BLYP run on monoclinic In6BiSb2Se3 [C2/m] (remark: doubtful: it includes the strain energy of another functional's geometry) finished: energy of mixing from In2SbSe and In2BiSe in the P4/mmm structure = 0.464 meV/atom